First-principles data

Crystal, Symmetry, Functional, Result
Hf2Co3Pt3, Pmmm, r2SCAN meta-GGA, avg. Bader charge (Hf) 1.78 e; avg. Bader charge (Co) -0.09 e; avg. Bader charge (Pt) -1.10 e
cubic TaCoNiZn, F-43m, r2SCAN meta-GGA, avg. Bader charge (Ta) 1.16 e; avg. Bader charge (Co) -0.50 e; avg. Bader charge (Ni) -0.70 e; avg. Bader charge (Zn) 0.04 e
orthorhombic BaLa2CuS4, Cmcm, r2SCAN+rVV10, avg. Bader charge (Ba) 1.47 e; avg. Bader charge (La) 1.73 e; avg. Bader charge (Cu) 0.42 e; avg. Bader charge (S) -1.34 e
CaMg2Cu9, P63/mmc, r2SCAN meta-GGA, avg. Bader charge (Ca) 1.38 e; avg. Bader charge (Mg) 1.55 e; avg. Bader charge (Cu) -0.50 e
tetragonal LaIr2GaSn, P4/nmm, r2SCAN meta-GGA, avg. Bader charge (La) 1.65 e; avg. Bader charge (Ir) -1.27 e; avg. Bader charge (Ga) 0.41 e; avg. Bader charge (Sn) 0.47 e
tetragonal BaIn2Te4, P4/nbm, r2SCAN+rVV10, avg. Bader charge (Ba) 1.45 e; avg. Bader charge (In) 0.82 e; avg. Bader charge (Te) -0.77 e
tetragonal TiMn3Pd12, P4/mmm, r2SCAN meta-GGA, avg. Bader charge (Ti) 1.60 e; avg. Bader charge (Mn) 0.96 e; avg. Bader charge (Pd) -0.37 e
tetragonal Mg3PdAu4, P4/mmm, r2SCAN meta-GGA, avg. Bader charge (Mg) 1.62 e; avg. Bader charge (Pd) -0.25 e; avg. Bader charge (Au) -1.16 e
tetragonal SrAg4Al9, I4/mcm, r2SCAN meta-GGA, avg. Bader charge (Sr) 1.42 e; avg. Bader charge (Ag) -1.45 e; avg. Bader charge (Al) 0.49 e
Ca2Au2InAl3, Cm, r2SCAN meta-GGA, avg. Bader charge (Ca) 1.37 e; avg. Bader charge (Au) -2.65 e; avg. Bader charge (In) -0.22 e; avg. Bader charge (Al) 0.93 e
orthorhombic SrY5Mg6, Immm, r2SCAN meta-GGA, avg. Bader charge (Sr) 1.11 e; avg. Bader charge (Y) 0.97 e; avg. Bader charge (Mg) -0.99 e
monoclinic K2LiNpS4, P2/m, r2SCAN meta-GGA, avg. Bader charge (K) 0.81 e; avg. Bader charge (Li) 0.91 e; avg. Bader charge (Np) 2.05 e; avg. Bader charge (S) -1.14 e
tetragonal Pd7AuSb2, I4/mmm, r2SCAN meta-GGA, avg. Bader charge (Pd) -0.16 e; avg. Bader charge (Au) -0.19 e; avg. Bader charge (Sb) 0.66 e
orthorhombic IrZn2, Pnma, r2SCAN meta-GGA, avg. Bader charge (Ir) -0.88 e; avg. Bader charge (Zn) 0.44 e
rhombohedral Co3IrSb12, R-3, r2SCAN meta-GGA, avg. Bader charge (Co) -0.22 e; avg. Bader charge (Ir) -0.89 e; avg. Bader charge (Sb) 0.13 e
orthorhombic Y2NiGe4, Amm2, r2SCAN meta-GGA, avg. Bader charge (Y) 1.68 e; avg. Bader charge (Ni) -0.56 e; avg. Bader charge (Ge) -0.70 e